Computed values

* Pt2 Si1(010) surface in Pnma, film thickness 5.5 Å: DFT-PBEsol mean nearest-neighbour (NN) spacing 2.370 Å, height difference between the highest and lowest nuclei in the film 3.738 Å, closest atom–atom distance 2.340 Å
* La1 Se1, (110) slab, thickness ~8 Å, Pb replacing the outermost La atoms: DFT-PBEsol mean nearest-neighbour (NN) spacing 2.961 Å, separation of the outermost nuclei along the surface normal 6.754 Å, first-neighbor distance from a substitutional site to the film's host atoms 3.011 Å
* ordered PtGe0.5Si0.5(010) surface in Pmc21, film thickness 18.3 Å: DFT-PBE mean nearest-neighbour (NN) spacing 2.430 Å, height difference between the highest and lowest nuclei in the film 16.82 Å, closest atom–atom distance 2.343 Å
* Ir1 Si2 Ti1, (010) slab, roughly 9 angstroms thick, using the ordered phase's crystallographic axes, outermost silicon atoms replaced by aluminum: DFT-PBEsol mean nearest-neighbour (NN) spacing 2.402 Å, separation of the outermost nuclei along the surface normal 9.116 Å, first-neighbor distance from a substitutional site to the film's host atoms 2.500 Å
* ordered Sc0.8Al0.2N(010) surface in Immm, film thickness 6.7 Å: DFT (r2SCAN) mean nearest-neighbour (NN) spacing 2.160 Å, height difference between the highest and lowest nuclei in the film 4.459 Å, closest atom–atom distance 2.029 Å
* ordered Sn0.5Si0.5O2(010) surface in Cmmm, film thickness 9.8 Å: DFT-PBE mean nearest-neighbour (NN) spacing 1.868 Å, height difference between the highest and lowest nuclei in the film 8.853 Å, closest atom–atom distance 1.748 Å
* ordered Sn0.5Ge0.5Se0.25S1.75, ultrathin sheet: DFT-PBEsol mean nearest-neighbour (NN) spacing 2.457 Å, separation of the outermost nuclei along the surface normal 3.017 Å, a-axis lattice constant 7.083 Å, lattice parameter b 12.30 Å, average distance d_avg from Se to the 3 nearest atoms 2.592 Å, average distance d_avg from S to the 3 nearest atoms 2.495 Å
* TiClF in P63/mmc, (11-20) surface, 8.1 Å film: DFT (LDA) mean nearest-neighbour (NN) spacing 2.130 Å, height difference between the highest and lowest nuclei in the film 7.814 Å, closest atom–atom distance 2.008 Å
* Co1 Cu1(11-20) surface in P-6m2, film thickness 8.6 Å: DFT-PBEsol mean nearest-neighbour (NN) spacing 2.370 Å, height difference between the highest and lowest nuclei in the film 7.384 Å, closest atom–atom distance 2.284 Å
* zinc blende GaSb(110) surface, film thickness 4.3 Å: DFT-PBEsol mean nearest-neighbour (NN) spacing 2.606 Å, height difference between the highest and lowest nuclei in the film 2.753 Å, closest atom–atom distance 2.606 Å
* Co1 Fe2 Ni1(110) surface in P4/mmm, film thickness 3.6 Å: DFT-PBE mean nearest-neighbour (NN) spacing 2.434 Å, height difference between the highest and lowest nuclei in the film 1.854 Å, closest atom–atom distance 2.382 Å
* ordered W0.5Mo0.5Si2(100) surface in C2/m, film thickness 7.8 Å: DFT-PBEsol mean nearest-neighbour (NN) spacing 2.531 Å, height difference between the highest and lowest nuclei in the film 6.303 Å, closest atom–atom distance 2.519 Å
* ordered KBa1.5Sr1.5(11-20) surface in R3m, film thickness 10.6 Å: DFT-PBE mean nearest-neighbour (NN) spacing 4.209 Å, height difference between the highest and lowest nuclei in the film 7.622 Å, closest atom–atom distance 4.054 Å
* Cs1 Mn1 P1(100) surface in P4/nmm, film thickness 7.6 Å: DFT-PBEsol mean nearest-neighbour (NN) spacing 2.623 Å, height difference between the highest and lowest nuclei in the film 5.942 Å, closest atom–atom distance 2.186 Å
* Cu3 Ni1 Ru1(110) surface in I4mm, film thickness 7.1 Å: DFT-PBEsol mean nearest-neighbour (NN) spacing 2.442 Å, height difference between the highest and lowest nuclei in the film 5.339 Å, closest atom–atom distance 2.410 Å
* In6 S5 Te1, ultrathin sheet: DFT-PBE mean nearest-neighbour (NN) spacing 2.577 Å, separation of the outermost nuclei along the surface normal 5.544 Å, a-axis lattice constant 6.888 Å, average distance d_avg from Te to the 3 nearest atoms 2.835 Å, average distance d_avg from S to the 3 nearest atoms 2.555 Å
* Re1 Ru1 Ta2(110) surface in Fm-3m, film thickness 9.0 Å: DFT-PBE mean nearest-neighbour (NN) spacing 2.686 Å, height difference between the highest and lowest nuclei in the film 6.782 Å, closest atom–atom distance 2.615 Å
* Co1 Ni2 Si6(100) surface in I4/mmm, film thickness 7.6 Å: DFT-PBE mean nearest-neighbour (NN) spacing 2.322 Å, height difference between the highest and lowest nuclei in the film 5.858 Å, closest atom–atom distance 2.273 Å
* Al5 Ni1 Pt2 Ru2(110) surface in P4mm, film thickness 4.4 Å: DFT-PBE mean nearest-neighbour (NN) spacing 2.538 Å, height difference between the highest and lowest nuclei in the film 2.269 Å, closest atom–atom distance 2.468 Å
* TaInSe2 in P-6m2, (11-20) surface, 5.1 Å film: DFT-PBEsol mean nearest-neighbour (NN) spacing 2.644 Å, height difference between the highest and lowest nuclei in the film 3.816 Å, closest atom–atom distance 2.495 Å
* Ge1 Se6 Sn2 in P-31m, ultrathin sheet, thickness 1 layer: r²SCAN+D3(BJ) mean nearest-neighbour (NN) spacing 2.605 Å, separation of the outermost nuclei along the surface normal 3.093 Å, a-axis lattice constant 6.490 Å
* TaMo, (010) film, about 14 Å thick ({110} on the underlying cubic axes), with Nb for the outermost Ta: DFT-PBEsol mean nearest-neighbour (NN) spacing 2.715 Å, separation of the outermost nuclei along the surface normal 11.55 Å, first-neighbor distance from a substitutional site to the film's host atoms 2.740 Å
* ordered W0.4Mo0.6(100) surface in C2/m, film thickness 3.5 Å: DFT-PBEsol mean nearest-neighbour (NN) spacing 2.466 Å, height difference between the highest and lowest nuclei in the film 2.128 Å, closest atom–atom distance 2.413 Å
* TlCl in Fm-3m, (001) surface, 13.1 Å film: DFT-PBE mean nearest-neighbour (NN) spacing 3.038 Å, height difference between the highest and lowest nuclei in the film 9.810 Å, closest atom–atom distance 3.031 Å
* MgAl2N2 in R-3m, (11-20) surface, 9.1 Å film: DFT-PBE mean nearest-neighbour (NN) spacing 1.939 Å, height difference between the highest and lowest nuclei in the film 7.511 Å, closest atom–atom distance 1.816 Å
* Sb1 Sn1(100) surface in P4/mmm, film thickness 9.3 Å: DFT-PBE mean nearest-neighbour (NN) spacing 3.036 Å, height difference between the highest and lowest nuclei in the film 6.099 Å, closest atom–atom distance 3.023 Å
* N1 Sc1, (001) slab, thickness ~14 Å, In replacing the outermost Sc atoms: DFT-PBE mean nearest-neighbour (NN) spacing 2.248 Å, separation of the outermost nuclei along the surface normal 11.49 Å, first-neighbor distance from a substitutional site to the film's host atoms 2.259 Å
* fct FePt(110) surface, film thickness 11.4 Å: DFT-PBEsol mean nearest-neighbour (NN) spacing 2.621 Å, height difference between the highest and lowest nuclei in the film 9.436 Å, closest atom–atom distance 2.601 Å
* maslovite (PtBiTe), (001) face, film thickness 13.5 Å: DFT-PBE mean nearest-neighbour (NN) spacing 2.749 Å, height difference between the highest and lowest nuclei in the film 11.90 Å, closest atom–atom distance 2.705 Å
* Al2 Cu3, (001) slab, thickness ≈ 10 Å, indexed as {103} in the underlying tetragonal cell, In substituted for the outermost Al: DFT-PBEsol mean nearest-neighbour (NN) spacing 2.488 Å, separation of the outermost nuclei along the surface normal 9.511 Å, first-neighbor distance from a substitutional site to the film's host atoms 2.555 Å
* monoclinic ZrO2(010) surface in P21/c, film thickness 7.9 Å: DFT-PBE mean nearest-neighbour (NN) spacing 2.026 Å, height difference between the highest and lowest nuclei in the film 6.836 Å, closest atom–atom distance 1.931 Å
* FeB-type HfSi(010) surface, film thickness 9.4 Å: DFT-PBEsol mean nearest-neighbour (NN) spacing 2.531 Å, height difference between the highest and lowest nuclei in the film 7.661 Å, closest atom–atom distance 2.414 Å